First-principles data

ordered Ga0.75Al0.25P [P-43m], substitutional nickel impurity at the aluminum site (Ni(Al)), chemically ordered alloy
functional: r²SCAN
nearest-neighbour Ni–P distance, charge state 0: 2.26 angstrom
off-center displacement of Ni (charge state 0): 0.01 angstrom
nearest-neighbour Ni–P distance, charge state -1: 2.24 angstrom
off-center displacement of Ni (charge state -1): 0.14 angstrom
nearest-neighbour Ni–P distance, charge state -2: 2.22 angstrom
off-center displacement of Ni (charge state -2): 0.02 angstrom